Computed values

We ran PBE0-D3(BJ)//ωB97X-D3(BJ) on the gas-phase abstraction Ru(EtCp)(dmpd) + H → Ru(cyclo[C(CHCH3)CHCHCHCH])(dmpd) + H2 (dmpd: 2,4-dimethylpentadienyl) (remark: the same calculation in ωB97M-V missed its lab check on transition metals' reaction enthalpies) and found that its ΔHr(T = 298 K) is -55.2 kJ mol⁻¹.
We ran PBEsol on Ca migration by the vacancy mechanism in wurtzite ZnO (space group P63mc) (path: the lowest for long-range travel within one plane, on Zn's site, paired with a vacancy of Zn, charge -2) (remark: a rival form or path lies close; not checked against measurements) and found that its ΔVm (> 0 if the migration barrier rises under compression) is 1.1 Å³, its slope of migration energy vs. tensile biaxial strain in the (001) plane is 108 meV/%, its min. dE_m/dε over orientations (uniaxial stress ∥ [100], tensile ε > 0) is 23 meV/% and its max. dE_m/dε over orientations (uniaxial stress ∥ [100], tensile ε > 0) is 38 meV/%.
When gaseous AsH(NMe2) (name: (dimethylamido)hydridoarsenic) is calculated with binary-encounter-Bethe (BEB) theory on Hartree-Fock orbitals with an ωB97M-V threshold (remark: not checked against measurements), the peak electron-impact TICS is 12.1 Å² and the E(σ_max) for electron-impact ionization is 68 eV.
When an O vacancy holding one H in amorphous In-Ga-Zn oxide (In:Ga:Zn = 4:2:3) (charge 0, with H bonded to In at 1.89 Å, In at 1.91 Å, and 2.78 Å from the nearest O) is calculated with r2SCAN (remark: a learned potential made the glass), the QB(H) is -0.45 e.
We ran PBE0-D3(BJ)//ωB97X-D3(BJ) on gaseous NH2F (name: fluoroamine) (remark: not checked against measurements) and found that its adiabatic ionization potential is 10.19 eV, its EA_ad (anion is a loosely bound fragment complex) is 1.24 eV and its vertical detachment energy of the anion (weakly bound fragments) is 3.78 eV.
When an O atom (bonded to 3 In; 2.24 Å from the defect) at an O vacancy holding one H (charge -1; as H on metal; the missing O was bonded to 2 In and 1 Ga; nearest metals Zn at 1.7 Å, In at 2.0 Å, In at 2.5 Å, Zn at 3.0 Å and Ga at 3.5 Å) in amorphous phase of InGaZnO4 (270 K/ps quench) is calculated with r2SCAN (remark: such values missed their lab check; a learned potential made the glass; it may ionize in a larger cell; metals trap two of the electrons, and in HSE06 such forms are almost never as stable as charge +1), the nuclear quadrupole coupling constant C_Q of ¹⁷O is 5.59 MHz and the η (EFG) is 0.25.
When the reaction N-H* + SiH2I2 → N-SiHI2* + H2 (first ligand exchange) on β-Si3N4(0001) with 6.0 NH2 and 6.0 NH per nm² (1.50 nm² cell) is calculated with RPBE//r²SCAN+rVV10 (remark: not checked against measurements), the E(pre-reaction complex) − E(surface) − E(gas-phase reactant) is 0.28 eV, the overall reaction energy ΔE (isolated reactants → isolated products) is -0.26 eV, the ΔE (separated reactants → adsorbed products, before desorption) is -0.23 eV and the energy cost of releasing the product molecule from the surface into the gas phase is -0.03 eV.
When the point defect N_{i} in GaSb-I (with the pure elements as reservoirs) is calculated with r²SCAN+rVV10 with HSE06 band edges (remark: an unsure finite-size correction; a lower state may be missing; not checked against measurements), the formation energy ΔEf with the Fermi level at the center of the bandgap is 2.53 eV and the most stable charge state with the Fermi level at midgap is -1 e.
We ran LAK on r²SCAN geometries on an O atom (bonded to 3 Ga; 2.68 Å from the defect) at an O vacancy holding one H (charge -1; as H on metal; the missing O was bonded to 3 Ga; nearest metals Ga at 1.7 Å, Ga at 1.9 Å, Ga at 2.2 Å, Ga at 2.7 Å and Ga at 3.2 Å) in non-crystalline Ga2O3 (remark: such values missed their lab check; a learned potential made the glass; metals trap two of the electrons, and in HSE06 such forms are almost never as stable as charge +1) and found that its nuclear quadrupole coupling constant C_Q of ¹⁷O is 5.52 MHz.
When SiMe3(NHSiMe3) adsorbed on bare Cu(111) (coverage 0.67 per nm², intact) is calculated with r²SCAN+rVV10, the surface deformation energy is 0.00 eV, the ΔE_def of the adsorbate is 0.05 eV, the interaction energy between the deformed adsorbate and the deformed surface is -0.83 eV and the nonlocal dispersion component of E_ads is -0.58 eV.
When originally adsorbate-free Ge(100) with buckled dimer rows in p(2×2) order, with 7.8 F nm⁻² added by adsorption (1.28 nm² cell) is calculated with r²SCAN+rVV10 (remark: a rebuilt layer, which a real surface needn't reach; this method missed its lab check on level shifts), the highest occupied state of the slab relative to the vacuum level is -6.93 eV and the vacuum-aligned CBM energy of the slab is -5.63 eV.
When the N_{O}–H_{i} center in hexagonal La2O3 (space group P-3m1) (charge 0, at a 6-fold site of O, C3v symmetry, local vibrational mode: the highest of 2, mainly a stretch of N-H) is calculated with RPBE at r²SCAN's lattice, the harmonic frequency is 3309 cm⁻¹.
We ran r²SCAN+rVV10 on a single Ru adatom on one layer of pseudomorphic Ru on Ir(111) (remark: this method missed its lab check on metal adatoms; the added element's arrangement is assumed) and found that its energy of adsorption from the free atom (negative for stable adsorption) is -5.671 eV.
When an O atom (bonded to 3 In and 1 Zn; 3.38 Å from the defect) at interstitial H (charge -1; as a hydroxyl; nearest metals In at 2.5 Å, In at 2.7 Å, Ga at 2.8 Å, In at 2.8 Å and In at 2.9 Å) in amorphous mixed oxide of indium, gallium and zinc in the atomic proportions 2:2:1 is calculated with LAK on r²SCAN geometries (remark: such values missed their lab check; a learned potential made the glass; metals trap two of the electrons, and in HSE06 such forms are almost never as stable as charge +1), the nuclear quadrupole coupling constant C_Q of ¹⁷O is -2.11 MHz.
We ran rev-vdW-DF2 on PhEt adsorbed on Mo(111) (PhEt: ethylbenzene) (remark: this method missed its lab check) and found that its adsorption energy (negative values indicate binding) is -2.04 eV and its formation energy ΔEf with respect to gaseous CH4 and H2 is 5.46 eV.
When interstitial H in amorphous In-Ga-Zn-O with an In:Ga:Zn atomic ratio of 1:3:2 (charge +1, as a hydroxyl whose O is bonded to Ga at 1.85 Å, Zn at 2.12 Å, with the next O 2.35 Å from H) is calculated with r2SCAN (remark: a learned potential made the glass; this method's wavenumbers just missed their lab check), the harmonic wavenumber of the O–H stretching mode is 3694 cm⁻¹, the R_O-H is 0.968 Å and the QB(H) is 0.60 e.
When interstitial N next to interstitial O in diamond cubic Si (space group Fd-3m) (charge +1, Cs symmetry, local vibrational mode: the 2nd highest of 6) is calculated with r2SCAN, the KE(defect N)/KE(mode) is 0.69, the mode KE fraction on one Si (1.72 Å from defect N) is 0.19, the mode KE fraction on one Si (1.74 Å from defect N) is 0.08, the KE(defect O)/KE(mode) is 0.03 and the vibration angle of the defect's N atom from a ⟨100⟩ direction is 24 degrees.
We ran r2SCAN on the Ge_{Si}–H_{i} center in 4H-SiC (space group P63mc) (4H polytype, charge +1, Cs symmetry, local vibrational mode: the 2nd highest of 2, a bend or wag of H across its bond to C) and found that its harmonic frequency is 1041 cm⁻¹ and its harmonic frequency with one ²⁸Si atom 1.78 Å from the defect's H replaced by ³⁰Si is 1037 cm⁻¹.
When a surface Si atom (bonded to 3 O and C; 2.2 Å below the surface's top heavy atom; one of 4 alike) of CH3-functionalized α-cristobalite SiO2(101) with 4.9 Si–CH3 sites/nm² is calculated with PBEsol ΔSCF on r²SCAN+rVV10 geometries (remark: its lab check passed, but had no case like this), the Si 2p3/2 XPS binding energy on the vacuum scale with single-line experimental calibration is 106.84 eV and the Si 2p3/2 core-level shift with respect to the substrate line is -0.37 eV.
When a Ga atom (bonded to 4 O; 3.99 Å from the defect) at an O vacancy holding one H (charge -1; as H on metal; the missing O was bonded to 1 Ga and 3 Zn; nearest metals Zn at 1.4 Å, Zn at 1.9 Å, Zn at 2.0 Å, Ga at 2.3 Å and Zn at 3.3 Å) in amorphous GaZnO_x (Ga/Zn = 1/5) is calculated with r2SCAN (remark: not checked against measurements; a learned potential made the glass; it may ionize in a larger cell; metals trap two of the electrons, and in HSE06 such forms are almost never as stable as charge +1; without the cell's charged background, about 0.2 eV higher per unit of positive charge; with the core hole its sign may differ), the initial-state contribution to the Ga 1s binding energy shift from the average over Ga atoms in the defect-free film is 0.44 eV and the initial-state Ga 1s core-level shift (CLS) from the same atom's binding energy in the pristine structure is -0.09 eV.
We ran harmonic transition-state theory on r²SCAN+rVV10//rev-vdW-DF2 on the reaction Ti(CH3CH(CH3)OH)(CH3CH(CH3)O)2(NH)* → Ti(CH3CH(CH3)O)2(NH)* + CH3CH(CH3)OH* on N/Ti-terminated TiN(100) (remark: the same calculation in rev-vdW-DF2 missed its lab check on barriers) and found that its log10(k1/s⁻¹), forward step, T = 200 °C is 7.1, its log10(k1/s⁻¹), forward step, T = 300 °C is 8.2, its log10(k1/s⁻¹), forward step, T = 400 °C is 8.9 and its base-10 logarithm of the per-site reverse rate constant in s⁻¹ at 300 °C and unit coverages is 11.0.
We ran scalar-relativistic r²SCAN on an isolated pair of neutral S and Ir atoms (lowest electronic state found, positive if the Ir end is positive) and found that its dipole moment function μ(R) at R = 0.3 Å is -3.45 D, its dipole moment function μ(R) at R = 0.35 Å is -3.96 D, its dipole moment function μ(R) at R = 0.4 Å is -2.85 D, its dipole moment function μ(R) at R = 0.45 Å is -2.40 D, its dipole moment function μ(R) at R = 0.5 Å is -1.95 D and its dipole moment function μ(R) at R = 0.6 Å is 0.80 D.
When V_O near the a-ZrO2/a-Al2O3 interface (5.4 Å into the amorphous ZrO2 from interface 1, at a site bonded to 3 Zr, Fermi level at the VBM of amorphous ZrO2, against O2 molecules) is calculated with HISS (remark: one site in one model; not checked against measurements), the formation energy of the defect with charge q = +1 is 1.53 eV and the formation energy of the defect with charge q = 0 is 6.12 eV.
We ran LAK on r²SCAN geometries on an O atom (bonded to 3 In and 1 Zn; 2.80 Å from the defect) at an O vacancy holding two H (charge +2; as one H on metal and a hydroxyl; the missing O was bonded to 3 In; nearest metals In at 1.8 Å, In at 2.5 Å, In at 2.7 Å, Zn at 3.3 Å and In at 3.5 Å) in amorphous mixed oxide of indium, gallium and zinc in the atomic proportions 3:1:1 (remark: such values missed their lab check; a learned potential made the glass) and found that its nuclear quadrupole coupling constant C_Q of ¹⁷O is 2.22 MHz.
When the reaction O-H* + HfCp(OMe)3 → O-Hf(OMe)3* + CpH (HfCp(OMe)3 = (cyclopentadienyl)trimethoxohafnium) at a full inhibitor layer of bis(dimethylamino)dimethylsilane (bound by SiMe2(NMe2)2 + H* → SiC4H12N* + C2H7N; 1.7 per nm²), less one molecule per cell, on amorphous HfO2 with 6.7 OH/nm² (1.19 nm² cell, gas at 10 Pa) is calculated with transition-state theory on ωB97M-V//r²SCAN+rVV10 (remark: not checked against measurements; a higher saddle may lie on the way; one patch of a glass that a learned potential made; with estimated vibrations), the log10 k_fwd (k_fwd in s⁻¹, adsorbed reactant) at 250 °C is -1.7.
We ran HSE06 + Boltzmann transport with a constant mean free path on Al2Zr3 (space group P42/mnm) (r2SCAN structure) (remark: the same calculation in r2SCAN missed its lab check; so anisotropic that a polycrystal's value can lie far from the mean) and found that its apparent carrier concentration from the magnitude of the mean Hall coefficient at 295 K is 2.09 ×10²² cm⁻³ and its ratio of Hall mobility to mean free path (in nm) at 295 K is 1.73 cm²/(V s).
When N_{i} migration in Al3Ru2 (space group I4/mmm) (at the highest saddle for diffusion within the (001) plane, N next to 3 Al and 1 Ru) is calculated with r2SCAN, the q_Bader(N) is -2.11 e and the Bader atomic volume of nitrogen is 12.2 Å³.
When off-center H on Si's site in RhSi (space group Pnma) is calculated with PBEsol + defect scattering theory (remark: not checked against measurements; only the initial slope, as a whole at.% may add far less; may not be converged with the cell's size), the Tr(Δρ0)/(3c) (c → 0) is 191 μΩ cm per at.%.
When gaseous RuOCl3 (name: trichlorooxoruthenium) is calculated with binary-encounter-Bethe (BEB) theory on Hartree-Fock orbitals with an ωB97M-V threshold (remark: not checked against measurements; Hartree-Fock's electronic state may differ from DFT's), the peak electron-impact TICS is 13.7 Å² and the E(σ_max) for electron-impact ionization is 80 eV.
When an In atom (bonded to 5 O; to 6 O without the defect; 3.85 Å from the defect) at an O vacancy holding one H (charge -1; as H on metal; the missing O was bonded to 1 In, 1 Ga and 2 Zn; nearest metals Zn at 1.9 Å, Zn at 1.9 Å, In at 2.5 Å, Ga at 2.9 Å and In at 3.4 Å) in amorphous In-Ga-Zn oxide (In:Ga:Zn = 1:1:2) is calculated with LAK on r²SCAN geometries (remark: such values missed their lab check, which had only other elements; a learned potential made the glass; it may ionize in a larger cell; metals trap two of the electrons, and in HSE06 such forms are almost never as stable as charge +1; includes a lasting rearrangement of the glass), the C_Q(¹¹⁵In) is -235 MHz.
When a Zn atom (neighbours O at 1.90, 1.97 and 2.02 Å; nearest metal Zn at 2.73 Å; 1.57 Å from the defect) with the most spin in its sphere at an O vacancy (charge +1; the missing O was bonded to 1 In and 3 Zn; nearest metals Zn at 1.6 Å, Zn at 1.9 Å, In at 2.5 Å, Zn at 3.2 Å and Zn at 3.5 Å) in amorphous mixed oxide of indium, gallium and zinc in the atomic proportions 2:1:2 is calculated with HSE06 on r²SCAN geometries (remark: not checked against measurements; a learned potential made the glass; the isotropic part lacks core polarization; this form is never the stable one in HSE06), the Fermi contact term a_iso for ⁶⁷Zn is 327 MHz, the principal value of A(⁶⁷Zn) with the smallest magnitude is 314 MHz, the intermediate-magnitude principal component of the zinc-67 hyperfine interaction is 317 MHz and the principal ⁶⁷Zn hyperfine coupling constant of largest magnitude is 350 MHz.
We ran B2GP-PLYP-D3(BJ)//ωB97X-D3(BJ) on dissociative electron attachment to gas-phase Si(SH)3 forming SH⁻ and Si(SH)2 (remark: not checked against measurements) and found that its thermochemical onset at 0 K is -0.23 eV.